| Compound | Space group | System | Theory | Result |
|---|---|---|---|---|
| ThCr2Si2-type LaCo2Si2 | - | - | r2SCAN | resistivity from phonons at 300 K (in the basal plane) 27.59 μΩ cm; resistivity from phonons at 300 K (along c) 11.62 μΩ cm; electron-phonon coupling constant λ 0.252; electrons' mean free path at 300 K 8.342 nm |
| CrAu5 | Cmmm, no. 65 | -2.25% equibiaxial strain in (001) | PBEsol+SOC | magnetic moment 0.00 μB/atom |
| ordered Cs0.5Rb0.5Br | P-6m2, no. 187 | 1:1 superlattice | LDA (VWN) | calculated band gap 3.60 eV |
| SnGeSSe | R3m, no. 160 | at 0.5 GPa | r2SCAN | volume 24.2 Å³/atom |